First-principles data

With r²SCAN+rVV10, we obtain for Sn$_{3}$PSe$_{2}$ [#139] a V/N of 24.9 Å³/atom. Calculations on Pu3As2N2 [C2/m] with r2SCAN meta-GGA yield a V/N of 19.7 Å³/atom. With r2SCAN meta-GGA, we obtain for La$_{3}$Hg$_{2}$ [#139] a V/N of 31.4 Å³/atom. With r2SCAN meta-GGA, we obtain for CsAu$_{2}$F$_{7}$ [#15] a V/N of 18.9 Å³/atom. With r2SCAN meta-GGA, we obtain for La$_{4}$CoIr [#65] a V/N of 32.2 Å³/atom. With r2SCAN meta-GGA, we obtain for Sr$_{2}$ZnTaO$_{6}$ [#12] a V/N of 12.6 Å³/atom. With r2SCAN meta-GGA, we obtain for KCrH$_{4}$ [#2] a V/N of 13.0 Å³/atom. With r2SCAN meta-GGA, we obtain for FeCoNiAl [F-43m] a V/N of 11.7 Å³/atom. With r2SCAN meta-GGA, we obtain for TaNb$_{2}$Ge$_{2}$ [#127] a V/N of 16.6 Å³/atom. Calculations on CdNi4Er [F-43m] with r2SCAN meta-GGA yield a V/N of 13.8 Å³/atom. Calculations on Sc$_{6}$AsSe$_{3}$ [#11] with r2SCAN meta-GGA yield a V/N of 21.5 Å³/atom. Calculations on YMgPd$_{4}$Zn$_{2}$ [#166] with r2SCAN meta-GGA yield a V/N of 16.4 Å³/atom. With r2SCAN meta-GGA, we obtain for La$_{2}$P$_{4}$O$_{13}$ [#20] a V/N of 15.5 Å³/atom. Calculations on K$_{3}$InF$_{4}$ [#31] with r2SCAN meta-GGA yield a V/N of 19.5 Å³/atom. With r2SCAN meta-GGA, we obtain for Zr5AgIn3 [P63/mcm] a V/N of 21.9 Å³/atom. With r2SCAN meta-GGA, we obtain for Ti$_{3}$CuO [#63] a V/N of 13.0 Å³/atom.